{"formula": "Ca₃Ag₂Sn₂As₄", "sg": "P3̄m1", "case": "+1% biaxial strain in the (0001) plane", "xc": "r2SCAN+rVV10", "strain component in the direction normal to (0001) [%]": -0.693}